First-principles data

Task: estimate the DFT-PBEsol result for a neutral Pt antisite on the Te site (Pt_Te) in PtSeTe (space group P3m1) (27 atoms per supercell, pure elements as reference).
Answer: formation energy 1.43 eV

Q: What does HSE06@PBE give for the (11-20) face of yttrium indium nitride YInN2 (space group R-3m) (d_slab = 6.9 Å)?
A: The electron affinity is 3.43 eV.